DFT results

formula & case & method & remark & sextet–quartet electronic energy gap, E(sextet) − E(quartet) [eV] \\
\hline
gaseous WCl2⁻ & quartet, anion of: tungsten dichloride & ωB97M-V//ωB97X-D3(BJ) & a ground state's spin is unsure & 0.12 \\